Simulation summary

Compound & Case & Theory & Remark & Result \\
\hline
magnesium-doped wurtzite ZnS (25% of cation sites) & 0 GPa, Zn$_{36}$Mg$_{12}$S$_{48}$ quasirandom supercell, single configuration, one polar domain & DFT-r2SCAN & not checked against measurements & piezoelectric constant d33 3.6 pm/V; piezoelectric constant d31 -2.0 pm/V; piezoelectric constant d15 -5.3 pm/V; piezoelectric constant d33,f of a clamped film (along c) 2.22 pm/V \\
La on Hf's site in a stack of monoclinic HfO2(010) between TiN(001) electrodes with 7.5 more O per nm² & 5.7 Å from the electrode's outer plane at interface 1, in the monoclinic HfO2, at a site bonded to 7 O, 9.4×10¹³ per cm² & DFT-r2SCAN & one site in one model & charge state at the electrode's Fermi level -1 e; number of Bader electrons that the electrode gains from the defect -0.32; Bader charge of the La atom 2.13 e; length of the La atom's shortest bond, to O 2.220 Å \\